DFT results

Compound	Symmetry	Functional	Energy of formation [eV per atom]
TiMo4B15	P-62m, hexagonal	GGA-PBE	-0.10
As2S	C2/c, monoclinic	r2SCAN meta-GGA	-0.04
Ba2FeO3Br	P4/nmm	r²SCAN+U+rVV10	-2.52
KNaFeO(PO4)	Ama2	r2SCAN meta-GGA	-2.21